r²SCAN+D3(BJ)-ATM run on K2VI3F (#71) finished: ΔE_f = -1.87 eV per atom
HSE06 hybrid DFT run on CaMnRhP2 (#119) finished: ΔE_f = -0.64 eV per atom
DFT (PBEsol) run on TaPSe (#71) finished: ΔE_f = -0.75 eV per atom
LAK run on NbNi2Cu (#139) finished: ΔE_f = -0.06 eV per atom
HSE06 hybrid DFT run on Y2Zr2Ir4AlGa (C222) finished: ΔE_f = -0.93 eV per atom
revTPSS run on CaCuPN (#129) finished: ΔE_f = -0.73 eV per atom
HSE06 hybrid DFT run on WMo3S6Te2 (P3m1) (remark: doubtful: it includes the strain energy of another functional's geometry) finished: ΔE_f = -0.69 eV per atom
mBEEF run on YGaSe3 (#156) (remark: doubtful: it includes the strain energy of another functional's geometry) finished: ΔE_f = -1.29 eV per atom
rVV10 run on Ti3WSSe7 (#6) finished: ΔE_f = -0.85 eV per atom
optB86b-vdW run on BaPt4Ga (#216) finished: ΔE_f = -0.51 eV per atom
HSE06 hybrid DFT run on AlSc2Hf (#123) finished: ΔE_f = -0.24 eV per atom
PET-OMAD-S (machine-learned potential) run on InAl3P3Sb (#160) finished: ΔE_f = -0.31 eV per atom
r2SCAN meta-GGA run on HfSnGe2O8 (Cmmm) finished: ΔE_f = -2.31 eV per atom
DFT (PBEsol) run on K2OsO2Cl4 (I4/mmm) finished: ΔE_f = -1.31 eV per atom
DFT (PBEsol) run on SnGeSi (#156) finished: ΔE_f = 0.11 eV per atom
HSE06 hybrid DFT run on TaNb2TiN4 (#156) (remark: doubtful: it includes the strain energy of another functional's geometry) finished: ΔE_f = -1.33 eV per atom
r²SCAN+SOC run on YZnIn5 (#123) finished: ΔE_f = -0.26 eV per atom
MS-B86bl run on Sr3Ga2O6 (#139) (remark: doubtful: it includes the strain energy of another functional's geometry) finished: ΔE_f = -2.29 eV per atom
HSE06 hybrid DFT run on Hf3CN (R3m) (remark: doubtful: it includes the strain energy of another functional's geometry) finished: ΔE_f = -1.21 eV per atom
GAM run on Y4HfZr3Sb4 (#12) finished: ΔE_f = -0.56 eV per atom
r²SCAN+D3(BJ)-ATM run on Li2HfCl6 (#148) finished: ΔE_f = -2.17 eV per atom
MACE-MPA-0 (machine-learned potential) run on Ca2Au3Si (#166) finished: ΔE_f = -0.56 eV per atom
optPBE-vdW run on BiSb3S4Te2 (#8) finished: ΔE_f = -0.32 eV per atom
SOGGA11 run on ScGaTe3 (Cmc21) (remark: doubtful: it includes the strain energy of another functional's geometry) finished: ΔE_f = -0.80 eV per atom
r2SCAN meta-GGA run on LiRuAs2O6 (R3) (remark: not the ground state; doubtful) finished: ΔE_f = -1.26 eV per atom
PET-OMat-S (machine-learned potential) run on Sc4RuIr3 (#139) finished: ΔE_f = -0.93 eV per atom
HSE06 hybrid DFT run on CuNiSi4 (#166) finished: ΔE_f = 0.00 eV per atom
SCAN+rVV10 run on Ba2SiO4 (#70) finished: ΔE_f = -3.28 eV per atom [experimental value: Ba2SiO4 (Pnma): formation enthalpy -2287.8 kJ/mol (298 K)]
DFT (PBEsol) run on elpasolite Cs2LiLaCl6 finished: ΔE_f = -2.19 eV per atom
mBEEF run on In3Ga2AlSb6 (#21) (remark: doubtful: it includes the strain energy of another functional's geometry) finished: ΔE_f = -0.20 eV per atom
optB86b-vdW run on BaAg2Si2 (#139) finished: ΔE_f = -0.29 eV per atom
r2SCAN meta-GGA run on BaHfP2 (#166) finished: ΔE_f = -1.32 eV per atom